baddeleyite (ZrO₂), Ni-for-Zr substitution, charge 0, spin 1, about C1 symmetry, nucleus: O with 1 Ni at 1.87 Å and 2 Zr at 2.06 to 2.14 Å, 1.87 Å from the atom with the most spin by hybrid DFT (HSE06) (remark: a lower, rearranged state exists) → principal component of A(¹⁷O) with the smallest absolute value 2.58 MHz, oxygen-17 hyperfine interaction tensor eigenvalue with the middle absolute value -5.44 MHz, ¹⁷O HFC principal value Aii (greatest in magnitude) -7.67 MHz, core spin-polarisation contribution to A_iso(¹⁷O) -2.19 MHz
baddeleyite-type HfO₂, Lu-for-Hf substitution complexed with a S-for-O substitution, charge 0, spin 1/2, on the O site with 3 Hf at a mean 2.08 Å, about C1 symmetry, nucleus: O with 3 Hf at 2.12 to 2.24 Å and 1 Lu at 2.29 Å, 2.89 Å from the atom with the most spin by hybrid DFT (HSE06) (remark: this charge is never the stable one) → principal component of A(¹⁷O) with the smallest absolute value -8.63 MHz, oxygen-17 hyperfine interaction tensor eigenvalue with the middle absolute value -8.68 MHz, ¹⁷O HFC principal value Aii (greatest in magnitude) -27.5 MHz, core spin-polarisation contribution to A_iso(¹⁷O) 5.07 MHz
HfSiO4 [I41/amd], Si on Hf's site next to Y on Hf's site, charge -2, spin 1/2, about C1 symmetry, nucleus: O with 1 Si at 1.60 Å and 1 Hf at 2.13 Å, 2.48 Å from the atom with the most spin by hybrid DFT (HSE06) → principal component of A(¹⁷O) with the smallest absolute value -69.5 MHz, oxygen-17 hyperfine interaction tensor eigenvalue with the middle absolute value -69.7 MHz, ¹⁷O HFC principal value Aii (greatest in magnitude) -88.7 MHz, core spin-polarisation contribution to A_iso(¹⁷O) 3.92 MHz
α-Al₂O₃ [R3̄c, no. 167], Hf-for-Al substitution complexed with a Mg-for-Al substitution, charge -1, spin 1/2, about C3 symmetry, nucleus: O with 4 Al at 1.86 to 1.98 Å, 3.37 Å from the atom with the most spin, mean of 3 alike by hybrid DFT (HSE06) → principal component of A(¹⁷O) with the smallest absolute value -16.6 MHz, oxygen-17 hyperfine interaction tensor eigenvalue with the middle absolute value -16.6 MHz, ¹⁷O HFC principal value Aii (greatest in magnitude) -21.1 MHz, core spin-polarisation contribution to A_iso(¹⁷O) 0.69 MHz